DFT results

silicon (100)-(2×1) with a single chlorine on each dimer atom, removal of one surface atom as SiCl(g), 1.18 nm² cell / RPBE//r²SCAN+rVV10 (remark: not checked against measurements; an upper bound) / E_rem, lowest value among the sites found, any ligands sourced from the surface: 5.05 eV
gaseous SrMe2, name: dimethylstrontium / ωB97X-D3(BJ) / distance from central Sr to ligand C: 2.534 Å / θ(C–Sr–C): 121 °
cubic Ag (silver) in Fm-3m, no. 225, jump of one solute V atom into a neighboring Ag vacancy, 2.9 Å jump with fractional vector 0, 0.5, 0.5 / RPBE (remark: not checked against measurements; sensitive to the k-points; not relaxed in its magnetic state) / energy barrier Eb: 0.63 eV
clean InP(110) surface, etch step *In + *PH2 + HCl(g) → *In-Cl + PH3(g) (HCl turning PH2 into PH3; once the site has reacted with 2 HCl), 1.47 nm² cell / r²SCAN+rVV10 (remark: the reference surface relaxed to a lower form) / qTS(P) of the reacting atom (Bader): 0.83 e / qTS(Cl) of the reacting atom (Bader): -0.52 e / qTS(H) of the reacting atom (Bader): 0.30 e